In<sub>7</sub>P<sub>4</sub>Sb<sub>3</sub> (R3m) by PET-OMAD-S (machine-learned potential) (remark: without LO-TO splitting) → highest Γ-point phonon frequency 310 1/cm
SrZrAs2O8 (C2/m), at 12 GPa by r2SCAN (remark: without LO-TO splitting) → highest Γ-point phonon frequency 963 1/cm
HgZnTe<sub>2</sub> (P3m1) by PBEsol (remark: without LO-TO splitting) → highest Γ-point phonon frequency 183 1/cm
CdCu<sub>2</sub>SiSe<sub>4</sub> (Pmn2<sub>1</sub>), shear strain of +4.5% between the [100] and [001] directions by PET-OMat-S (machine-learned potential) (remark: without LO-TO splitting) → highest Γ-point phonon frequency 393 1/cm
MgTiCuZn (F-43m), +2% biaxial strain in the (110) plane by PBEsol (remark: without LO-TO splitting) → highest Γ-point phonon frequency 292 1/cm
NiLaSi (I4<sub>1</sub>md) by r2SCAN (remark: without LO-TO splitting) → highest Γ-point phonon frequency 302 1/cm
LaBaNaCl<sub>6</sub> (P3) by MACE-MPA-0 (machine-learned potential) (remark: without LO-TO splitting) → highest Γ-point phonon frequency 222 1/cm
TiHf<sub>2</sub>N (P6<sub>3</sub>/mmc) by PBEsol (remark: without LO-TO splitting) → highest Γ-point phonon frequency 505 1/cm
Na<sub>3</sub>TeF (Pm-3m) by r2SCAN+D4 (remark: without LO-TO splitting) → highest Γ-point phonon frequency 248 1/cm
TiZrGeS<sub>6</sub> (P3m1) by r2SCAN+rVV10 (remark: without LO-TO splitting) → highest Γ-point phonon frequency 392 1/cm
Li2BaSe2 (P-3m1) by PET-OMat-S (machine-learned potential) (remark: without LO-TO splitting) → highest Γ-point phonon frequency 341 1/cm
Zn<sub>2</sub>Cd<sub>2</sub>CaTe<sub>5</sub> (R3m), uniaxial strain ∥ [0001]: -0.75% by r2SCAN (remark: without LO-TO splitting) → highest Γ-point phonon frequency 234 1/cm
Al<sub>4</sub>RuTi (Amm2) by SevenNet-l3i5 (machine-learned potential) (remark: without LO-TO splitting) → highest Γ-point phonon frequency 360 1/cm
SrCaO2 (P4/mmm), on the lattice of CaCdO2 by HSE06 (remark: without LO-TO splitting) → highest Γ-point phonon frequency 467 1/cm
SbSBr (C2/m) by rVV10 (remark: without LO-TO splitting) → highest Γ-point phonon frequency 291 1/cm
CsCl-type AlNi, shear strain of +3% between the [110] and [001] directions by EAM (force field) (remark: without LO-TO splitting) → highest Γ-point phonon frequency 343 1/cm